Calculated properties

| Crystal | System | Theory | Remark | O 1s BE shift (initial state only) vs. mean O BE of the defect-free film [eV] |
|---|---|---|---|---|
| amorphous InGaZnO4 cooled from the melt at 3 K/ps | O atom (neighbours Zn at 1.87 Å (which has 4 O), Ga at 1.93 Å (5 O), In at 2.09 Å (5 O)), defect-free, quenched sample 5 | DFT (r2SCAN) | not checked against measurements; a learned potential made the glass | -0.27 |